Simulation summary

Within WC, a neutral Sr vacancy (V(Sr)) in SrMg2PtIn (space group I4mm, no. 107) (periodic cell with 25 atoms) is found to have a near-Fermi-level density of states (DOS, window half-width ≈ 0.4 eV) of 0.471 states/eV per atom. AmOCl (space group P4/nmm) was studied in LDA+U (remark: doubtful), where its near-Fermi-level density of states (DOS, window half-width ≈ 0.4 eV) equals 0.002 states/eV per atom. Within r²SCAN+D3(BJ), Se replacing O (Se(O)) (4-fold site) in RhPt2ZnO6 (space group Cmmm, no. 65) (1 out of 18) is found to have a near-Fermi-level density of states (DOS, window half-width ≈ 0.4 eV) of 0.227 states/eV per atom, a spin polarization near the Fermi level of -4.23 %, a net spin magnetization integrated over the cell of 0.640 μ_B and a largest on-site spin moment of 0.654 μ_B. Within DFT-HSE06, Mo substituting for Nb (7-fold site) in Nb5Se4 (space group I4/m) (1 in 15) is found to have a near-Fermi-level density of states (DOS, window half-width ≈ 0.4 eV) of 0.422 states/eV per atom. Within DFT-PBEsol, Cu3ZnF8 (space group Cm, no. 8) is found to have a near-Fermi-level density of states (DOS, window half-width ≈ 0.4 eV) of 0.371 states/eV per atom and a largest on-site spin moment of 0.784 μ_B. Ta2Ni3Zn (space group P6_3/mmc, no. 194) was studied in DFT-PBEsol, where its near-Fermi-level density of states (DOS, window half-width ≈ 0.4 eV) equals 1.054 states/eV per atom. A neutral Co vacancy (V(Co)) (site 2 of 5) in IrCo5 (space group Cm, no. 8) (periodic cell with 36 atoms) was studied in DFT-r2SCAN, where its near-Fermi-level density of states (DOS, window half-width ≈ 0.4 eV) equals 0.882 states/eV per atom, its spin polarization near the Fermi level equals -53.54 %, its net spin magnetization integrated over the cell equals 56.16 μ_B and its largest on-site spin moment equals 2.012 μ_B. Ge5Si2C (space group Pm, no. 6) was studied in DFT-HSE06, where its near-Fermi-level density of states (DOS, window half-width ≈ 0.4 eV) equals 0.052 states/eV per atom. NbW5CN5 (space group Pm, no. 6) was studied in MS-B86bl, where its near-Fermi-level density of states (DOS, window half-width ≈ 0.4 eV) equals 0.408 states/eV per atom. Au replacing Pd (Au(Pd)) (next to 12 Pd) in CaPd7 (space group Fm-3m, no. 225) (1 out of 28) was studied in DFT-HSE06, where its near-Fermi-level density of states (DOS, window half-width ≈ 0.4 eV) equals 0.784 states/eV per atom. Mg replacing Sn (Mg(Sn)) in La6SnBi (space group P4/mmm, no. 123) (1 out of 4) was studied in DFT-PBEsol, where its near-Fermi-level density of states (DOS, window half-width ≈ 0.4 eV) equals 1.206 states/eV per atom. Pt4Ag2Se7S (space group C2, no. 5) (distant dopant pair) was studied in revTPSS, where its near-Fermi-level density of states (DOS, window half-width ≈ 0.4 eV) equals 0.466 states/eV per atom. CoIrPt2Si2 (space group P-4m2) was studied in SOGGA11, where its near-Fermi-level density of states (DOS, window half-width ≈ 0.4 eV) equals 0.763 states/eV per atom and its excess enthalpy over a mechanical mixture of P4/nmm CoPtSi and P4/nmm IrPtSi equals -12.44 meV/atom. Within vdW-DF3-opt2, Li replacing Fe (Li(Fe)) in alpha-iron disilicide (1 out of 8) is found to have a near-Fermi-level density of states (DOS, window half-width ≈ 0.4 eV) of 0.375 states/eV per atom. BiSb2GaTe6 (space group P1, no. 1) was studied in DFT (LDA) (remark: doubtful: the cell's symmetry or starting geometry may have kept it from a lower structure), where its near-Fermi-level density of states (DOS, window half-width ≈ 0.4 eV) equals 0.294 states/eV per atom. NaCl-type indium arsenide was studied in DFT-r2SCAN, where its near-Fermi-level density of states (DOS, window half-width ≈ 0.4 eV) equals 0.494 states/eV per atom. A neutral Pd-on-Cu antisite (Pd(Cu)) (site 1 of 2) in Pd3Cu3Sn2 (space group Pmm2, no. 25) (periodic cell with 32 atoms) was studied in DFT-HSE06, where its near-Fermi-level density of states (DOS, window half-width ≈ 0.4 eV) equals 0.274 states/eV per atom. Within DFT (LDA), Sc2Ni6Ge (space group C2/m, no. 12) is found to have a near-Fermi-level density of states (DOS, window half-width ≈ 0.4 eV) of 0.716 states/eV per atom. Within DFT-HSE06, As replacing Ge (As(Ge)) in Au3Cu2Ge (space group P4/mmm, no. 123) (1 out of 4) (remark: doubtful: it relaxed to a cell whose proportions differ from the given one's by over 8%) is found to have a near-Fermi-level density of states (DOS, window half-width ≈ 0.4 eV) of 0.262 states/eV per atom. Within LAK, a neutral Mo vacancy in NbMoN (space group P4/nmm) (24-atom cell) is found to have a near-Fermi-level density of states (DOS, window half-width ≈ 0.4 eV) of 0.393 states/eV per atom. Ni replacing Cu (Ni(Cu)) in quadruple perovskite NaCu3V4O12 (1 out of 6) was studied in DFT-r2SCAN, where its near-Fermi-level density of states (DOS, window half-width ≈ 0.4 eV) equals 0.267 states/eV per atom, its spin polarization near the Fermi level equals 81.64 %, its net spin magnetization integrated over the cell equals 3 μ_B and its largest on-site spin moment equals 1.493 μ_B. Within DFT-HSE06, Pb replacing Sn (Pb(Sn)) in Sr2Rh3Sn (space group R-3m, no. 166) (1 out of 4) is found to have a near-Fermi-level density of states (DOS, window half-width ≈ 0.4 eV) of 0.405 states/eV per atom. Cd replacing Ta (Cd(Ta)) (13-fold site) in Ta2Se (space group P4/nmm, no. 129) (1 out of 16) was studied in rVV10, where its near-Fermi-level density of states (DOS, window half-width ≈ 0.4 eV) equals 0.483 states/eV per atom. WAs4 (space group C2/c) was studied in r²SCAN+SOC, where its near-Fermi-level density of states (DOS, window half-width ≈ 0.4 eV) equals 0.249 states/eV per atom. Within DFT-HSE06, Nb replacing Co (Nb(Co)) in CsCl-type cobalt monosilicide (space group Pm-3m, no. 221) (with 12.5% niobium) is found to have a near-Fermi-level density of states (DOS, window half-width ≈ 0.4 eV) of 0.256 states/eV per atom and a spin polarization near the Fermi level of 16.25 %. TiCrN (space group P4/nmm, no. 129) was studied in DFT (LDA), where its near-Fermi-level density of states (DOS, window half-width ≈ 0.4 eV) equals 0.552 states/eV per atom. Within DFT (LDA), NbW3Mo8 (space group Cmmm) is found to have a near-Fermi-level density of states (DOS, window half-width ≈ 0.4 eV) of 0.570 states/eV per atom. Within DFT-HSE06, La2Sc (space group R32, no. 155) is found to have a near-Fermi-level density of states (DOS, window half-width ≈ 0.4 eV) of 1.273 states/eV per atom. Within DFT-HSE06, Si substituting for Cu in Cu2GeS3 (space group Imm2) (10% Si) is found to have a near-Fermi-level density of states (DOS, window half-width ≈ 0.4 eV) of 0.098 states/eV per atom. Within AM05, P replacing O (P(O)) (next to 2 Ru and 1 W) in RuWO5 (space group Amm2, no. 38) (1 out of 20) is found to have a near-Fermi-level density of states (DOS, window half-width ≈ 0.4 eV) of 0.254 states/eV per atom. Within DFT-HSE06, a neutral Sn interstitial in NbSnPtS6 (space group P3m1) (36-atom cell) is found to have a near-Fermi-level density of states (DOS, window half-width ≈ 0.4 eV) of 0.159 states/eV per atom. Fe replacing vanadium (Fe(V)) in Ti2V2C3N (space group R-3m, no. 166) (1 out of 8) was studied in DFT-HSE06, where its near-Fermi-level density of states (DOS, window half-width ≈ 0.4 eV) equals 0.216 states/eV per atom.